Formula, Case, Method, Remark, co-adsorption energy of both molecules before reaction (negative if bound) [eV], ΔE (separated reactants → separated products) [eV], "Reaction energy from the separated reactants to the separated products, at the best site found [eV]", E(adsorbed products) − E(separated reactants) [eV], E_des of the gaseous product [eV]
hydroxylated α-cristobalite SiO2(101) surface with a single-silanol density of 4.9 OH/nm², "etch step (*O)3SiF + HF(g) + H2O(g) → (*O)2SiF2 + *OH + H2O(g) (HF breaking the Si-O back bond, with H2O as the proton's relay; biaxially strained by +4%), 1.76 nm² slab cell", r2SCAN+rVV10, not checked against measurements, -1.43, -0.41, -0.55, -1.09, 0.68